First-principles data

Calculations on the selenium–tantalum neutral-atom pair in isolation (lowest electronic state found, relative to the separate atoms) with scalar-relativistic CCSD(T) (remark: not checked against measurements) yield an interaction energy (0.6 Å apart) of 1537.2 eV, an interaction energy (0.7 Å apart) of 847.0 eV, an interaction energy (0.8 Å apart) of 498.0 eV and an interaction energy (0.9 Å apart) of 306.1 eV.

Calculations on the gas-phase reaction ScBr3 + NH3 → ScBr2(NH2) + HBr with CCSD(T)//PBE0-D3(BJ) (remark: not checked against measurements) yield a reaction enthalpy at 298 K of 88.0 kJ/mol.

With rev-vdW-DF2, we obtain for Sc/1H-TaS<sub>2</sub> monolayer with one upper-face S monovacancy (one Sc atom, no substrate) (at the transition state for passing through) a deformation energy of the sheet of 4.59 eV.

Calculations on the gas-phase reaction Ga(iBu)Cl2 → GaCl2 + iBu with PBE0-D3(BJ) (remark: not checked against measurements) yield a bond dissociation enthalpy at 298 K of 293.6 kJ/mol and a reaction entropy at 298 K and 1 bar of 192 J/(mol K).

With r2SCAN with semicore states, we obtain for an In atom (bonded to 6 O at 2.06 to 2.43 Å) in amorphous In-Ga-Zn oxide (In:Ga:Zn = 10:1:1) (defect-free, quenched sample 1) (remark: such values missed their lab check, which had only other elements; a learned potential made the glass) a quadrupole coupling C_Q of ¹¹⁵In of -197 MHz.

Calculations on oxygen vacancy in amorphous Ga–Zn–O (Ga:Zn = 2:1) (168-atom sample no. 6) with HSE06 (remark: a learned potential made the glass; not checked against measurements) yield a long-range migration barrier from the deepest site (charge +2) of 1.24 eV.

Calculations on Ca-substituted polar orthorhombic Hf<sub>0.5</sub>Zr<sub>0.5</sub>O<sub>2</sub> with Ca on 3.12% of cation sites and 1.56% of the O sites vacant to compensate it (clamped to the polar phase's (001) plane at +3% biaxial strain, in its own lowest orientation, one quasi-random Zr16Hf15CaO63 cell) with r2SCAN+rVV10 yield an effective coordination number of Ca of 5.9, a mean bond length of Ca of 2.324 Å, an effective coordination number of Hf of 6.4, a mean bond length of Hf of 2.135 Å, an effective coordination number of Zr of 6.4 and a mean bond length of Zr of 2.151 Å.

Calculations on P on N's site in Si2CN4 (space group Aea2) (on the 8b site with 1 C neighbours at a mean 1.21 Å) with r2SCAN with HSE06 band edges (remark: the host's gap may be too narrow) yield a transition level above valence band (+2/+1) of 0.87 eV, a transition level below conduction band (+2/+1) of 4.91 eV, a transition level above valence band (+1/0) of 1.20 eV and a transition level below conduction band (+1/0) of 4.58 eV.